Simulation summary

crystal; symmetry; system; theory; result
SrIrCuSi2; I-4m2; -; r2SCAN; "imaginary part of the dielectric constant due to interband transitions at 0.5 eV 50; imaginary part of the dielectric constant due to interband transitions at 0.75 eV 44; imaginary part of the dielectric constant due to interband transitions at 1 eV 23; imaginary part of the dielectric constant due to interband transitions at 1.25 eV 22; imaginary part of the dielectric constant due to interband transitions at 1.5 eV 12; imaginary part of the dielectric constant due to interband transitions at 2 eV 5.7"
NaCu2F8; C2/m; -; r2SCAN; "nearest-neighbour bond length d(Cu–F) 1.73 Å; nearest-neighbour bond length d(Na–F) 2.26 Å"
Ba8Rh3RuO16; I4/mmm; -; r2SCAN; "O 2p PDOS per atom integrated over occupied states 5.1; mean energy of the filled oxygen 2p states measured from the Fermi level -2.96 eV"
MgAl2(PO4)2(OH)2·8H2O; P-1; -; r2SCAN; "mean Bader charge on magnesium atoms 1.78 e; mean Bader charge on aluminum atoms 2.61 e; mean Bader charge on hydrogen atoms 0.63 e; mean Bader charge on phosphorus atoms 3.89 e; mean Bader charge on oxygen atoms -1.45 e"
Tl2NiFeF6; I4/mmm; -; r2SCAN+U; "nearest-neighbour bond length d(Fe–F) 2.02 Å; nearest-neighbour bond length d(Ni–F) 2.03 Å; nearest-neighbour bond length d(Tl–F) 2.91 Å"
La2Cr3O12; Fddd; -; r2SCAN; theoretical energy gap 2.53 eV
ZrCu4In; F-43m; -; r2SCAN; "Zr 4d PDOS per atom integrated over occupied states 3.3; mean energy of the filled zirconium 4d states measured from the Fermi level -2.97 eV; Cu 3d PDOS per atom integrated over occupied states 9.7; mean energy of the filled copper 3d states measured from the Fermi level -3.80 eV; In 5s PDOS per atom integrated over occupied states 1.2; mean energy of the filled indium 5s states measured from the Fermi level -7.11 eV"
K2MgPu2Se6; C2/m; -; r2SCAN+rVV10 shifted to the HSE06 gap; "static refractive index n(0) 2.52; electronic dielectric constant 6.33; optical constant n at 589 nm 2.60; zero-frequency electronic birefringence Δn(0) 0.543; optical anisotropy Δn (589 nm) 0.474; direct optical absorption onset E_onset at 1 μm⁻¹ 1.50 eV"
RhPt3; I4/mmm; -; r2SCAN; Rh local moment 0.98 μ_B
NdScGe; I4/mmm; -; r2SCAN; "μ_Nd (excl. 4f moments) 0.25 μ_B; μ_Sc (excl. 4f moments) 0.25 μ_B; μ_Ge (excl. 4f moments) -0.06 μ_B"
PrZr3F15; R3m; -; r2SCAN; electron band mass 20.00 mₑ
K3Np2PuSe6; C2/m; 237Np Mössbauer parameters; r2SCAN+rVV10; Np isomer shift δ (vs. NpAl2) 23 mm/s